First-principles data

[HSE] O_i in amorphous InGaZnO4 generated with a cooling rate of 3 K/ps, at a site where it rests at charge 0 as a peroxide ion, with O bonded to Ga at 1.98 Å, In at 2.39 Å, In at 2.48 Å, and O bonded to Zn at 2.09 Å, Zn at 2.12 Å, Ga at 2.13 Å (remark: a learned potential made the glass; not checked against measurements, and a related check on crystals missed; a single hole may be bound too weakly; one site in one model; includes a lasting rearrangement of the glass): effective correlation energy U_eff = -0.94 eV
[HISS] Ge3≡Ge• dangling bond near the GeO2/Ge(001) interface, 1.4 Å on the germanium side of interface no. 2 (remark: one site in one model; the same calculation in HSE06 failed its lab check on Si and SiC): effective Hubbard correlation energy U of the defect at charge 0 = 0.65 eV
[HSE] H interstitial near the nitrided SiO2/4H-SiC interface on the polar faces, nitrided SiO2/4H-SiC(0001) interface 1 (Si face), 3.5 Å into the a-SiO2, bound to 1 O in the +1 charge state and 1 Si in the -1 state (remark: one site in one model; its depth differs with its charge; this method missed its lab check): effective Hubbard correlation energy U of the defect at charge 0 = -1.37 eV
[TASK] SiO2 on Si(001) under 1.5% biaxial tension, Si dangling bond (backed by three Si, a centre of the Pb family) near the interface, 0.9 Å into the Si from interface 1 (remark: one site in one model; the same calculation in HSE06 failed its lab check): effective Hubbard correlation energy U of the defect at charge 0 = 0.94 eV
[DD-PBE0] interstitial O in amorphous In-Zn-O with an In/Zn atomic ratio of 1/3, site that at defect charge 0 hosts a peroxo group, with three O–Zn bonds of 1.98, 2.04 and 2.42 Å from one O and two of 1.98 and 2.04 Å from the other (remark: a learned potential made the glass; not checked against measurements, and a related check on crystals missed; a single hole may be bound too weakly; one site in one model): effective correlation energy U_eff = -1.56 eV
[HISS] H_i near the interfaces of the HfO2/SiO2/Si(110) stack, 2.7 Å into the amorphous SiO2 from interface 3, the second interface of SiO2 with HfO2, bonded to 1 O at charge +1, bonded to 1 Hf at charge -1 (remark: one site in one model; its depth differs with its charge; the same calculation in HSE06 missed its lab check): effective Hubbard correlation energy U of the defect at charge 0 = -2.13 eV
[HSE] N vacancy near the interface of Al0.25Ga0.75N strained in-plane to the GaN(0001) lattice, 6.2 Å into the GaN from interface 2 (N-face (000-1) GaN against Al0.25Ga0.75N), site bonded to 4 Ga (remark: one site in one model; this method missed its lab check): effective Hubbard correlation energy U of the defect at charge +2 = -0.09 eV, effective Hubbard correlation energy U of the defect at charge +1 = 2.70 eV, effective Hubbard correlation energy U of the defect at charge 0 = 0.07 eV
[TASK] interstitial H near the monoclinic HfO2(001)/amorphous SiO2 interface, amorphous SiO2 layer, 1.5 Å away from interface 1, bonded to 1 oxygen when the charge is +1, and to 1 hafnium and 1 silicon when it is -1 (remark: one site in one model; the H stays a proton, with its electrons on the stack's own atoms; the same calculation in HSE06 missed its lab check): effective Hubbard correlation energy U of the defect at charge 0 = -2.70 eV